Calculated properties

| Crystal | Space group | Method | Remark | Energy of mixing from AlB3N2P2 and AlB3N2As2 in the Imm2 structure [meV/atom] |
|---|---|---|---|---|
| AlB3N2AsP | Cm, No. 8 | SCAN | doubtful: it includes the strain energy of another functional's geometry | 4.803 |